First-principles data

Calculations on a Sn atom (in Cl3Sn; bonded to 3 Cl, and to Si of the surface) of reacted SnCl4 (split into Cl3Sn (on Si) and Cl (on Si)) on Si(100)-(2×1) with one OH and one H coadsorbed on each dimer in a non-alternating arrangement along the row (coverage 0.85 per nm²) with HSE06 ΔSCF on r²SCAN+rVV10 geometries (remark: its lab check passed, but had no case like this; the surface is metastable, as it has a lower form; its calibration, in a metal, may not carry over; other products may be lower; less sure, as electrons probably drifted into a level that the hole pulls down) yield a Sn 3d5/2 BE (vs. E_vac of the adsorbate-free surface, one-point calibration to experiment) of 491.72 eV.